Simulation summary

We ran r²SCAN on P substituting for N (site 1 of 6) in Al3B4N6As (R3m) (16.7% P) and found that its electronic density of states near the Fermi level (within about 0.4 eV) is 0.037 states/eV per atom.

When the MAX-phase V₂GaC(10-10) surface (film 7.5 angstroms in thickness) is calculated with PBEsol, the surface energy per unit area is 3.23 J/m^2.

We ran SevenNet-0 (machine-learned potential) on Sr₂LaMg₃Pd₆Hg₃ (F222, orthorhombic) and found that its bulk modulus B0 is 67 GPa.

We ran PET-OMat-S (machine-learned potential) on TiWRu₆Al₄ (Pmmm, orthorhombic) and found that its E_f is -0.61 eV per atom.

We ran EAM (force field) on the Ta₂Mo₃(0001) surface (R-3m, rhombohedral) (film 13.9 angstroms in thickness) and found that its surface energy per unit area is 2.68 J/m^2.

When CsScS₂ (P6₃/mmc, hexagonal) is calculated with HSE06, the mean atomic volume is 25.8 Å³/atom.

When EuHCl (P4/nmm, tetragonal) is calculated with vdW-DF2, the stiffness matrix element C44 is 26.33 GPa, the largest single-site spin moment (m_max) is 6.651 μ_B, the Poisson's ratio (Voigt–Reuss–Hill average) is 0.259, the longitudinal wave velocity of the polycrystalline aggregate is 3.776 km/s, the polycrystalline shear wave velocity is 2.152 km/s and the elastic Debye temperature θD is 263.0 K.

We ran HSE06 on the (110) surface of TaMn4Al3 (P4/mmm) (10.6 Å film) and found that its calculated VBM–CBM gap is 0.00 eV.

When Mn₂AlSi (I4/mmm, tetragonal) is calculated with r2SCAN+rVV10, the E_f is -0.34 eV per atom.

We ran PBEsol on neutral vanadium on the Mn site in a sheet of VMn₃Te₈ (36-atom supercell, elemental reference states) and found that its energy of formation is -0.44 eV.

When the β-PtO₂(110) surface (Pnnm, orthorhombic) (film 15.9 angstroms in thickness) is calculated with SevenNet-l3i5 (machine-learned potential), the surface energy per unit area is 1.03 J/m^2.

We ran MS0 on Pb substituting for Mg (site 2 of 6) in Mg4YCu (Cmmm) (1 in 32) and found that its electronic density of states near the Fermi level (within about 0.4 eV) is 0.501 states/eV per atom.

We ran r²SCAN on a neutral C interstitial defect in Ag₇Sn (Fm-3m, cubic) (32-atom simulation cell, Ag-rich chemical potentials) and found that its energy of formation is 3.90 eV.

When YAgHfS4 (Imma) is calculated with PBEsol, the E_f is -1.48 eV per atom.

When the Zr₂ZnAl(100) surface (I4/mmm, tetragonal) (film 10.7 angstroms in thickness) is calculated with r²SCAN, the electronic density of states near the Fermi level (within about 0.2 eV) is 0.918 states/eV per atom.

When Mg at the Sc position (site 2 of 2) in Sc₄ZrPd₅ (P4/mmm, tetragonal) (with 25% magnesium) is calculated with rMS-RPBEl, the electronic density of states near the Fermi level (within about 0.4 eV) is 0.675 states/eV per atom.

When Hf at the Nb position in NbAu₂ (I4/mmm, tetragonal) (1 of 9 replaced) is calculated with HSE06, the electronic density of states near the Fermi level (within about 0.4 eV) is 0.505 states/eV per atom.

We ran PBEsol on TaVB₃ (Cmcm, orthorhombic) (remark: without LO-TO splitting) and found that its highest optical phonon frequency at Γ is 855 cm-1.

We ran PBEsol on Cs2CdPb (Cmcm) and found that its E_f is -0.18 eV per atom.

We ran WC on Ga substituting for Hg in Mg2CdHgTe4 (P3m1) (1 in 4) (remark: doubtful: the moment doesn't fit the electron count, so bands are partly filled on this k-mesh) and found that its calculated largest Eg near the Fermi energy is 0.459 eV and its calculated ε(lowest unoccupied) − ε(highest occupied) is 0.000 eV.

We ran HSE06 on In at the Al position (site 4 of 4) in ordered Ga₀.₅Al₀.₅As₀.₈₇₅Sb₀.₁₂₅ (Cm, monoclinic) (1 of 8 replaced) and found that its ΔE_sub is 0.62 eV.

We ran r2SCAN+SOC on InAl2NP2 (I-4m2) and found that its electron band mass is 0.13 m₀.

When the SrAg₂Te₂(100) surface (I4/mmm, tetragonal) (film 8.4 angstroms in thickness) is calculated with PET-OMAD-S (machine-learned potential), the surface energy per unit area is 0.60 J/m^2.

We ran PBEsol on AuCu₄ (I4/mmm, tetragonal) and found that its mean atomic volume is 12.6 Å³/atom.

When the (11-20) surface of K3LaBr6 (R-3) (4.1 Å film) is calculated with PBEsol, the surface energy per unit area is 0.24 J/m^2.

When O at the N position (site 4 of 5) in In₃Ga₃N₅As (Cm, monoclinic) (1 of 15 replaced) is calculated with r²SCAN, the a is 13.37 Å, the lattice parameter b is 3.369 Å, the c-axis length is 8.316 Å, the doped-site bond distance d_avg, averaged over the 4 nearest neighbours is 2.303 Å and the relative variation of the volume per atom is -0.119 %.

When the PdNi₂Al₃(110) surface (P4/mmm, tetragonal) (film 4.1 angstroms in thickness) is calculated with HSE03 (remark: doubtful: it includes the strain energy of another functional's geometry), the surface energy per unit area is 1.61 J/m^2.

We ran EAM (force field) on the (100) surface of FeNi6 (I4/mmm) (3.7 Å film) and found that its surface energy per unit area is 2.04 J/m^2.

We ran r2SCAN+rVV10 on a neutral O monovacancy (next to 1 Ru) in LiBa₃Ru₂O₉ (P-3m1, trigonal) (30-atom simulation cell) and found that its electronic density of states near the Fermi level (within about 0.4 eV) is 0.634 states/eV per atom.

We ran PBEsol on Hg at the Zn position (site 3 of 3) in CaZn₁₁ (I4₁/amd, tetragonal) (1 of 22 replaced) and found that its electronic density of states near the Fermi level (within about 0.4 eV) is 0.199 states/eV per atom.

When a neutral Cu vacancy (site 1 of 2) in Ti5Cu3 (P4/mmm) (32-atom cell, Cu-rich) is calculated with MS-B86bl (remark: doubtful: it includes the strain energy of another functional's geometry), the energy of formation is 1.52 eV.

We ran PBEsol on AuCrTe₂ (R-3m, rhombohedral) and found that its mean atomic volume is 26.9 Å³/atom.